According to DFT-PBEsol, the Cd2P3I (0 0 1) surface (C2/c, #15) (11.1 Å film) has an ionization potential (IP) of 5.0 eV. According to PBE+D3(BJ), an atomically thin sheet of Pt3S2Se4 (C2/m, #12) (2 layers) has an electron affinity of 4.6 eV. According to DFT-PBE, substitutional P on the As site (P_As) in tetragonal Ni2BaAs2 (10% P) has a density of electronic states g(E) within roughly 0.4 eV on either side of the Fermi level of 0.764 states/eV per atom. At the AM05 level, Zn5S2Se2Te (I-4m2, #119) (remark: doubtful) shows a hole effective mass m_h* harmonically averaged over directions of 0.527 mₑ. According to DFT-PBEsol, a neutral Li-site vacancy (V_Li) (site 1 of 5) in Li4Mg2SiSn (Cmm2, #35) (32-atom cell) has a mean outward relaxation of the nearest neighbours around the defect of -0.332 Å and a largest atomic shift in the host crystal of 0.842 Å. At the PBE+D4 level, a (1 0 0) slab of cesium rubidium oxide (CsRbO2) (Imm2, #44) (8.4 Å film) shows an ionization potential (IP) of 1.9 eV. At the DFT-PBE level, the ZnMgSSe (11-20) surface (P3m1, #156) (8.1 Å film) shows an electron affinity of 3.5 eV. According to PET-OMAD-S (machine-learned potential), the 211 MAX phase AlNb2C (11-20) surface (4.6 Å film) has a surface energy of 2.7 J/m². According to DFT-PBE, the delafossite silver chromite (10-10) surface (5.2 Å film) (remark: not the ground state) has a surface energy of 1.3 J/m². At the PET-OMat-S (machine-learned potential) level, substitutional Ga on the Ni site (Ga_Ni) in Ni-Ru-Cu-Al compound NiRuCuAl (F-43m, #216) (1 in 8) shows a ΔE_sub of -0.7 eV. At the DFT-PBE level, the Al2GaPAs2 (0 1 0) surface (Imm2, #44) (12.0 Å film) shows an electron affinity of 4.1 eV. According to HSE06@PBE, an atomically thin sheet of lead tin oxide (PbSnO2) (P21/m, #11) (2 layers) has an electron affinity of 2.7 eV. At the DFT-PBEsol level, the (11-20) surface of CdSnSb2 (R3m) (4.6 Å film) shows an electron affinity of 4.3 eV. According to PBE0, N substituting for O in ZrO2 (Ccce) (under -3.6% of biaxial strain in the (110) plane, 25% N) (remark: doubtful) has a net spin magnetisation per cell of 0.001 μ_B and a largest on-site spin moment of 0.000 μ_B. According to DFT-PBEsol, the (010) surface of TiNbO4 (Cmmm) (10.2 Å film) has a density of electronic states g(E) within roughly 0.2 eV on either side of the Fermi level of 0.605 states/eV per atom. According to hybrid DFT (HSE06), the B1 aluminum nitride (1 1 0) surface (21.5 Å film) has an ionization potential (IP) of 5.4 eV. In experiments on AlN (P63mc), the ionisation energy is 9.5 eV (air-exposed epitaxial film, unchanged after sputter and anneal, synchrotron ARUPS).